Calculated properties

Calculations on Zr2PTe2 (R-3m) with vdW-DF3-opt2 yield a calculated bandgap of 0.00 eV.